DFT results

| formula | system | theory | remark | ¹³⁹La Fermi contact hyperfine coupling [MHz] | b(¹³⁹La) (A∥ = a_iso + 2b) [MHz] |
|---|---|---|---|---|---|
| hexagonal La2O3 | nearest-neighbor Hf_La–V_La pair, charge +1, spin 1/2, about C1 symmetry, nucleus: La with 7 O at 2.28 to 2.80 Å, 4.0 Å from the atom with the most spin | hybrid DFT (HSE06) | a lower, rearranged state exists; the isotropic part lacks core polarization | -3.61 | 0.91 |